Simulation summary

crystal & space group & case & method & remark & result \\
\hline
Ca₂MnWN₄ & Pmn2₁, #31 & neutral Ca on the Mn site (Ca_Mn), 32-atom supercell & PBEsol+DMFT & - & maximum PM-phase persistent d-shell moment 4.699 μ_B; largest unscreened (instantaneous) d-shell local moment 4.733 μ_B \\
Hf₄Fe₄Ir₂Rh₂AlIn₃ & Fmm2, #42 & - & HSE12 & doubtful & calculated energy gap 1.00 eV \\
TeOF₂ & Pca2₁, #29 & N dopant on an O site (N_O), 25% N substitution & PBEsol+D3(BJ) & - & net spin magnetisation per cell 1 μ_B; highest spin magnetic moment among all atomic sites 0.300 μ_B \\
SnTaO₃ (100) surface & C2, #5 & film thickness 7.7 Å & r2SCAN & - & ⟨d_NN⟩ 1.960 Å; extent of the slab's atomic coordinates along the surface normal 7.924 Å; shortest nearest-neighbor distance 1.727 Å \\